Computed values

With RPBE, we obtain for SiC in F4̄3m (uniaxial tension along [100] superimposed on a constant hydrostatic tensile stress of 2 GPa, other stress components relaxed, stress and strain relative to the hydrostatic state) (remark: not checked against measurements) an ideal tensile strength (first peak of the true stress) of 82.7 GPa and an engineering tensile strain at the peak stress of 32.5 %.

Calculations on the reaction Si3H8* → SiH3SiH2* + SiH3* on Si-terminated NbSi2(10-12) precovered with 13.7 Si per nm² (1.53 nm² cell) with rev-vdW-DF2 (remark: the layer has a lower arrangement that the search missed) yield a Si-Si distance in the transition state (breaking bond) of 2.65 Å, a magnitude of the transition state's imaginary frequency (rigid slab) of 268 cm-1, a net Bader charge on the adsorbate in the transition state of 0.04 e and a zero-point correction to the forward barrier of -0.04 eV.

Calculations on HF/H₃O⁺ cleavage of the Si–H bond of the silicon model cluster Si(SiH₃)(OH)₂–H in water (reactants plus 3 explicit H2O, preformed etchant complex conc. 1 M, associative mechanism) with LC-ωPBE-D3(BJ)/SMD//B3LYP-D4 (remark: this method missed its lab check) yield a Gibbs energy of the reactant complex relative to the separated reactants (25 °C) of 22.8 kJ/mol, a Gibbs energy of the first transition state relative to the separated reactants (Si-F forms and 3 H transfers, 25 °C) of 53.9 kJ/mol, a Gibbs energy of the intermediate relative to the separated reactants (adduct, 25 °C) of 12.6 kJ/mol, a Gibbs energy of the second transition state relative to the separated reactants (Si-H breaks and 2 H transfers, 25 °C) of 73.0 kJ/mol and a Gibbs energy of the product complex relative to the separated reactants (25 °C) of -79.7 kJ/mol.

With HISS, we obtain for V_O with NH added near the interface of m-HfO₂(001) on a-SiO₂ (2.0 Å into the a-SiO₂ from interface 1) (remark: one site in one model; includes a wider rearrangement of the stack; the same calculation in HSE06 missed its lab check) a transition level above valence band of monoclinic HfO2 (+4/+3) of 0.98 eV.

With HSE06 on r2SCAN geometries, we obtain for an O atom (bonded to 2 In and 1 Ga; 3.17 Å from the defect) at interstitial H (charge -1; as H on metal; nearest metals In at 1.8 Å, In at 2.1 Å, In at 2.8 Å, In at 2.9 Å and In at 3.5 Å) in amorphous In-Ga oxide (In:Ga = 3:1) (remark: such values missed their lab check; a learned potential made the glass; usually not the lowest form at this charge) a quadrupole coupling C_Q of ¹⁷O of 5.21 MHz.

Calculations on the gas-phase dissociative electron attachment e⁻ + MgPh2 → MgPh⁻ + Ph with PBE0-D3(BJ)//ωB97X-D3(BJ) (remark: not checked against measurements) yield a thermochemical threshold energy at 0 K of 1.79 eV.

With r2SCAN + one-dimensional multiphonon theory with HSE06 coupling, we obtain for a Si dopant on an Y site (Si(Y)) in C-type Y₂O₃ (Y site, CN = 6 (O), d_avg = 2.28 Å, M = 0 μB (q = +1), 1 μB (q = 0)) (remark: one charge is never the lowest (negative U); from an extrapolated curve; near or past the s-wave limit, so it only shows fast capture; depends on where the coupling is taken; such values missed their lab check badly, and real capture can be far faster) a direct multiphonon capture cross-section at 300 K (electron capture at charge +1) of 2.4e-13 cm².

With PBEsol on HSE06 geometries, we obtain for Al on Zr's site next to interstitial H in monoclinic ZrO2 in P21/c (charge +1, spin 1/2, about C1 symmetry, nucleus: O with 3 Zr at 2.05 to 2.17 Å, 2.67 Å from the atom with the most spin) (remark: a lower, rearranged state exists) an isotropic ¹⁷O hyperfine coupling a of -6.51 MHz, an axial ¹⁷O hyperfine coupling b (A∥ = a + 2b) of -14.9 MHz, a quadrupole coupling eQVzz/h of ¹⁷O of -1.15 MHz and a net spin on the atom (in its Voronoi cell) of 0.096 electrons.